{"compound": "NH₂-terminated α-cristobalite SiO₂(101) (4.9 groups per nm²)", "system": "reaction N-H* + WF6 → N-WF5* + HF (first ligand exchange), computational cell spanning 1.63 nm^2", "method": "HSE06-D3(BJ)//r²SCAN+rVV10 with a ωB97M-V cluster correction", "remark": "not checked against measurements; the surface is metastable, as it has a lower form", "reactant adsorption energy (negative if bound) [eV]": -0.92, "reaction energy with reactants and products at infinite separation [eV]": 0.16, "energy change on going from infinitely separated reactants to surface-bound products, before any desorb [eV]": -0.49, "desorption energy of the gas-phase product [eV]": 0.65}
{"compound": "bare (0001) surface of β-Si₃N₄", "system": "etch step Br2(g) → Br (on 1 N and 1 Si) + Br (on 1 Si) (Br2 breaking its Br-Br bond), lateral cell size: 1.50 nm²", "method": "r²SCAN+rVV10", "remark": "not checked against measurements; the surface is metastable, as it has a lower form", "reactant adsorption energy (negative if bound) [eV]": -1.47, "product energy minus the sum of the isolated reactant energies [eV]": -1.84, "ΔE of the same dissociation, separated reactants to lowest-energy product found, bonding not necessarily as in the equation [eV]": -2.32}